Simulation summary

Compound; Space group; Case; Functional; Remark; Result
tetragonal YRu₂P₂; I4/mmm, tetragonal; DFT-r2SCAN optimised crystal structure; HSE06 + Boltzmann transport with a constant mean free path; the same calculation in r2SCAN missed its lab check; "ordinary weak-field Hall coefficient at 295 K (negative if electron-like) (field along a) 4.35 ×10⁻¹⁰ m³/C; ordinary weak-field Hall coefficient at 295 K (negative if electron-like) (field along c) 0.483 ×10⁻¹⁰ m³/C; ordinary weak-field Hall coefficient at 295 K (negative if electron-like) (averaged over directions) 3.06 ×10⁻¹⁰ m³/C"
tetragonal ZrCo₂Si₂; I4/mmm, tetragonal; DFT-r2SCAN optimised crystal structure; LAK + Boltzmann transport with a constant mean free path; the same calculation in r2SCAN missed its lab check; "ordinary weak-field Hall coefficient at 295 K (negative if electron-like) (field along a) 0.307 ×10⁻¹⁰ m³/C; ordinary weak-field Hall coefficient at 295 K (negative if electron-like) (field along c) 0.133 ×10⁻¹⁰ m³/C; ordinary weak-field Hall coefficient at 295 K (negative if electron-like) (averaged over directions) 0.249 ×10⁻¹⁰ m³/C"
orthorhombic HfMoGe; Pnma, orthorhombic; r2SCAN-optimized geometry with lattice parameters b < a < c; PBEsol + Boltzmann transport with a constant mean free path; "the same calculation in r2SCAN missed its lab check; a component's sign depends on the scattering that is assumed"; "ordinary weak-field Hall coefficient at 295 K (negative if electron-like) (field along a) -2.00 ×10⁻¹⁰ m³/C; ordinary weak-field Hall coefficient at 295 K (negative if electron-like) (field along b) -4.24 ×10⁻¹⁰ m³/C; ordinary weak-field Hall coefficient at 295 K (negative if electron-like) (field along c) -3.04 ×10⁻¹⁰ m³/C; ordinary weak-field Hall coefficient at 295 K (negative if electron-like) (averaged over directions) -3.09 ×10⁻¹⁰ m³/C"
tetragonal MgIn; P4/mmm, tetragonal; -; RPBE + Boltzmann transport with electron-phonon scattering; "the same calculation in r2SCAN missed its lab check on Hall coefficients for a constant mean free path; the functionals disagree on the Hall coefficient's sign"; "ordinary weak-field Hall coefficient at 295 K (negative if electron-like) (field along a) 0.004 ×10⁻¹⁰ m³/C; ordinary weak-field Hall coefficient at 295 K (negative if electron-like) (field along c) 0.261 ×10⁻¹⁰ m³/C; ordinary weak-field Hall coefficient at 295 K (negative if electron-like) (averaged over directions) 0.090 ×10⁻¹⁰ m³/C; phonon-limited Hall mobility at 295 K (from the means over directions) 1.5 cm²/(V s)"
merenskyite (PdTe₂); -; -; r²SCAN + Boltzmann transport with electron-phonon scattering; "this method missed its lab check on Hall coefficients for a constant mean free path; without dispersion, so weakly bound layers or chains may lie too far apart"; "ordinary weak-field Hall coefficient at 295 K (negative if electron-like) (field along a) -2.73 ×10⁻¹⁰ m³/C; ordinary weak-field Hall coefficient at 295 K (negative if electron-like) (field along c) -2.94 ×10⁻¹⁰ m³/C; ordinary weak-field Hall coefficient at 295 K (negative if electron-like) (averaged over directions) -2.80 ×10⁻¹⁰ m³/C; phonon-limited Hall mobility at 295 K (from the means over directions) 12 cm²/(V s)"
SrPdIn4; Cmcm; r2SCAN structure, axes a < c < b; r²SCAN+SOC + Boltzmann transport with a constant mean free path; "the same calculation in r2SCAN missed its lab check; a component's sign depends on the scattering that is assumed"; "ordinary weak-field Hall coefficient at 295 K (negative if electron-like) (field along a) 0.867 ×10⁻¹⁰ m³/C; ordinary weak-field Hall coefficient at 295 K (negative if electron-like) (field along b) 0.788 ×10⁻¹⁰ m³/C; ordinary weak-field Hall coefficient at 295 K (negative if electron-like) (field along c) 1.57 ×10⁻¹⁰ m³/C; ordinary weak-field Hall coefficient at 295 K (negative if electron-like) (averaged over directions) 1.07 ×10⁻¹⁰ m³/C"
tetragonal Li₂Ca₂Ta₃O₁₀; I4/mmm, tetragonal; DFT-r2SCAN optimised crystal structure; r²SCAN+SOC + Boltzmann transport with a constant mean free path; "the same calculation in r2SCAN missed its lab check; so anisotropic that a polycrystal's value can lie far from the mean; numerically unsure, as it hardly conducts in one direction"; "ordinary weak-field Hall coefficient at 295 K (negative if electron-like) (field along a) -25.0 ×10⁻¹⁰ m³/C; ordinary weak-field Hall coefficient at 295 K (negative if electron-like) (field along c) -13.7 ×10⁻¹⁰ m³/C; ordinary weak-field Hall coefficient at 295 K (negative if electron-like) (averaged over directions) -21.2 ×10⁻¹⁰ m³/C"
ε1-Cu₃Ge; -; crystal structure from r2SCAN, cell edges a, c, b in order of increasing length; LAK + Boltzmann transport with a constant mean free path; the same calculation in r2SCAN missed its lab check; "ordinary weak-field Hall coefficient at 295 K (negative if electron-like) (field along a) 2.14 ×10⁻¹⁰ m³/C; ordinary weak-field Hall coefficient at 295 K (negative if electron-like) (field along b) 0.782 ×10⁻¹⁰ m³/C; ordinary weak-field Hall coefficient at 295 K (negative if electron-like) (field along c) 1.18 ×10⁻¹⁰ m³/C; ordinary weak-field Hall coefficient at 295 K (negative if electron-like) (averaged over directions) 1.37 ×10⁻¹⁰ m³/C"
tetragonal CsCu₄S₃; P4/mmm, tetragonal; DFT-r2SCAN optimised crystal structure; PBEsol + Boltzmann transport with a constant relaxation time; "the same calculation in r2SCAN missed its lab check on Hall coefficients for a constant mean free path; so anisotropic that a polycrystal's value can lie far from the mean"; "ordinary weak-field Hall coefficient at 295 K (negative if electron-like) (field along a) 4.25 ×10⁻¹⁰ m³/C; ordinary weak-field Hall coefficient at 295 K (negative if electron-like) (field along c) 5.42 ×10⁻¹⁰ m³/C; ordinary weak-field Hall coefficient at 295 K (negative if electron-like) (averaged over directions) 4.64 ×10⁻¹⁰ m³/C"
ZrTi2Ni9; R-3m; r2SCAN structure; r²SCAN + Boltzmann transport with a constant relaxation time; "this method missed its lab check on Hall coefficients for a constant mean free path; the mean Hall coefficient's sign depends on the scattering that is assumed; so anisotropic that a polycrystal's value can lie far from the mean"; "ordinary weak-field Hall coefficient at 295 K (negative if electron-like) (field along a) 0.066 ×10⁻¹⁰ m³/C; ordinary weak-field Hall coefficient at 295 K (negative if electron-like) (field along c) 49.8 ×10⁻¹⁰ m³/C; ordinary weak-field Hall coefficient at 295 K (negative if electron-like) (averaged over directions) 16.6 ×10⁻¹⁰ m³/C"
purple gold (AuAl₂); -; DFT-r2SCAN optimised crystal structure; r²SCAN + Boltzmann transport with a constant relaxation time; this method missed its lab check on Hall coefficients for a constant mean free path; ordinary weak-field Hall coefficient at 295 K (negative if electron-like) 1.60 ×10⁻¹⁰ m³/C
orthorhombic BaIn₂; Imma, orthorhombic; structure optimized with r2SCAN, axes chosen so that c > b > a; r²SCAN + Boltzmann transport with a constant relaxation time; this method missed its lab check on Hall coefficients for a constant mean free path; "ordinary weak-field Hall coefficient at 295 K (negative if electron-like) (field along a) 0.707 ×10⁻¹⁰ m³/C; ordinary weak-field Hall coefficient at 295 K (negative if electron-like) (field along b) 14.2 ×10⁻¹⁰ m³/C; ordinary weak-field Hall coefficient at 295 K (negative if electron-like) (field along c) 3.78 ×10⁻¹⁰ m³/C; ordinary weak-field Hall coefficient at 295 K (negative if electron-like) (averaged over directions) 6.23 ×10⁻¹⁰ m³/C"
orthorhombic IrGe; Pnma, orthorhombic; r2SCAN-optimized geometry with lattice parameters b < a < c; r²SCAN+SOC + Boltzmann transport with a constant relaxation time; "the same calculation in r2SCAN missed its lab check on Hall coefficients for a constant mean free path; so anisotropic that a polycrystal's value can lie far from the mean"; "ordinary weak-field Hall coefficient at 295 K (negative if electron-like) (field along a) 1.25 ×10⁻¹⁰ m³/C; ordinary weak-field Hall coefficient at 295 K (negative if electron-like) (field along b) 0.611 ×10⁻¹⁰ m³/C; ordinary weak-field Hall coefficient at 295 K (negative if electron-like) (field along c) 1.80 ×10⁻¹⁰ m³/C; ordinary weak-field Hall coefficient at 295 K (negative if electron-like) (averaged over directions) 1.22 ×10⁻¹⁰ m³/C"
monoclinic Nb₂Se; C2/m, monoclinic; r2SCAN-optimized geometry with lattice parameters b < c < a; PBEsol + Boltzmann transport with a constant relaxation time; the same calculation in r2SCAN missed its lab check on Hall coefficients for a constant mean free path; ordinary weak-field Hall coefficient at 295 K (negative if electron-like) (averaged over directions) -6.24 ×10⁻¹⁰ m³/C
CrB4; Pnnm; r2SCAN structure, axes c < a < b; LAK + Boltzmann transport with a constant relaxation time; "the same calculation in r2SCAN missed its lab check on Hall coefficients for a constant mean free path; so anisotropic that a polycrystal's value can lie far from the mean"; "ordinary weak-field Hall coefficient at 295 K (negative if electron-like) (field along a) -7.28 ×10⁻¹⁰ m³/C; ordinary weak-field Hall coefficient at 295 K (negative if electron-like) (field along b) -32.5 ×10⁻¹⁰ m³/C; ordinary weak-field Hall coefficient at 295 K (negative if electron-like) (field along c) 10.3 ×10⁻¹⁰ m³/C; ordinary weak-field Hall coefficient at 295 K (negative if electron-like) (averaged over directions) -9.80 ×10⁻¹⁰ m³/C"
B2 NiAl; Pm-3m; -; r²SCAN + Boltzmann transport with electron-phonon scattering; this method missed its lab check on Hall coefficients for a constant mean free path; "ordinary weak-field Hall coefficient at 295 K (negative if electron-like) 0.359 ×10⁻¹⁰ m³/C; phonon-limited Hall mobility at 295 K 6.8 cm²/(V s)"